Computed values

Within DFT-r2SCAN, orthorhombic RuVB<sub>3</sub> [Cmcm, no. 63] is found to have a share of sunlight that a flat surface absorbs of 40 %, a plasmonic quality −ε1/ε2 at 450 nm of 0.00, a reflectance at 450 nm of 52 % and a contrast of the reflectance between polarisations at 450 nm of 5 points.
Within DFT-r2SCAN, tetragonal Cu<sub>4</sub>CaSrO<sub>4</sub> [I-4m2, no. 119] is found to have a calculated band gap of 1.89 eV.
Within derived from a calculation of effective masses (r2SCAN on HSE06+D3's structure, without spin-orbit coupling), InSeI [R3m] is found to have a mean electron mass within the layers in r2SCAN of 0.16 mₑ.
tetragonal Al<sub>2</sub>Pt<sub>2</sub>Ca [P4/nmm, no. 129] was studied in DFT-r2SCAN, where its share of sunlight that a flat surface absorbs equals 31 %, its plasmonic quality −ε1/ε2 at 633 nm equals 0.97, its reflectance at 633 nm equals 72 %, its transmittance of daylight through a film 10 nm thick equals 34 %, its contrast of the reflectance between polarisations at 633 nm equals 12 points and its mean ε2 of the transitions between bands from 800 to 2500 nm equals 53.0.
Within DFT-r2SCAN, monoclinic WPb<sub>2</sub>O<sub>5</sub> [C2/c, no. 15] is found to have a density of 9.61 g/cm³, an energy above competing phases of 41 meV/atom and a cohesive energy of 5.31 eV/atom.
tetragonal ZrBa<sub>2</sub>N<sub>2</sub>Cl<sub>2</sub> [I4/mmm, no. 139] was studied in DFT-HSE06, where its calculated band gap equals 1.87 eV.
Within r2SCAN+rVV10, monoclinic Al<sub>2</sub>Li<sub>2</sub>Te<sub>3</sub>Se [C2, no. 5] is found to have a density of 3.95 g/cm³, an energy above competing phases of 8 meV/atom and a cohesive energy of 3.54 eV/atom.
Within r2SCAN+rVV10, NaSnBr3 [P31c] is found to have a net magnetic moment of 0.00 μB/atom.